Computed values

* Mn$_{2}$PbCl$_{6}$ (P$\bar{3}$1m), -2% strain applied along the [0001] axis: LDA magnetic moment 1.11 μB per atom
* C$_{6}$H$_{8}$Al$_{2}$O$_{4}$ (P$\bar{1}$), under an applied pressure of 1.5 GPa: rVV10 V/N 9.2 Å^3/atom
* CoRb$_{3}$H$_{6}$ (Fm$\bar{3}$m): PBEsol Poisson's ratio (Hill) 0.245, longitudinal acoustic velocity (polycrystalline average) 3.632 km s⁻¹, transverse wave speed c$_{T}$ in a polycrystalline solid 2.111 km s⁻¹, elastic Debye temperature θ$_{D}$ 283.2 K
* Ni$_{5}$Fe$_{3}$ (R$\bar{3}$m), under an applied pressure of 7.5 GPa: PET-OMat-S (machine-learned potential) V/N 10.2 Å^3/atom
* SnPb$_{2}$S$_{3}$ (Amm2), -1% strain applied along the [001] axis: r²SCAN+rVV10 d$_{max}$ from Sn to its first coordination shell 2.527 Å, mean lateral strain ε$_{lat}$ 0.102 %
* WMoO6 (P4/mmm): PBEsol E$_{f}$ -2.07 eV atom⁻¹
* WNi7 (Fm-3m): PET-OMat-S (machine-learned potential) longitudinal acoustic velocity (polycrystalline average) 5.616 km s⁻¹, transverse wave speed c$_{T}$ in a polycrystalline solid 2.932 km s⁻¹, elastic Debye temperature θ$_{D}$ 434.3 K
* AlLaSe$_{2}$ (Cm), under an applied pressure of 6 GPa: AM05 (remark: doubtful: the gap is so narrow that the bands may be crossed or inverted) calculated energy gap 0.06 eV
* BaFePdP2 (F222): PBEsol bulk modulus B 77 GPa
* ordered Cd$_{0.5}$Hg$_{0.5}$S (P2$_{1}$/m): LDA (VWN) calculated E$_{g}$^dir 0.491 eV
* Hf3AlAs (Cmcm): PBEsol bulk modulus B 117 GPa
* GaAgSO (Pc), P1 site ordering, fraction of unlike pairs = 50%: r²SCAN+D4 (remark: doubtful) k at 589 nm 0.176